Calculated properties

the surface reaction RhF6_ads → RhF5_ads + F_ads on Rh(111) with 23.8 × 10¹⁴ cm⁻² of preadsorbed B (in-plane cell area 1.01 nm²) was studied in rev-vdW-DF2 (remark: the layer has a lower arrangement that the search missed; the surface itself rearranges; counts from the reactant's rearranged layer), where its TS Rh···F distance (bond cleavage) equals 3.06 Å, its modulus of the imaginary harmonic frequency of the transition structure on a rigid slab equals 20 cm^-1, its Bader charge on the adsorbate in the transition state (net) equals -2.34 e and its ΔZPE‡ (forward) equals -0.01 eV.